Calculations on thermal ALD of copper on a Cu(111) surface from Cu(hfac)2 (hfac = hexafluoroacetylacetonate) followed by CH3CH(CH3)OH (doses: 10 Pa for 2 s then 100 Pa for 10 s, with 5 s purges, hfac: hexafluoroacetylacetonate) with a mean-field microkinetic model on r2SCAN+rVV10//rev-vdW-DF2 (worse than guessing on published processes) (remark: this model missed its lab check; the precursor already loosens a ligand as it lands; the model has no sink for the precursor's carbon, so any that stays limits growth; no growth of Cu; that may be false, as this functional puts deposition too far uphill) yield a net per-cycle Cu growth at 100 °C of 0.00 atoms/nm².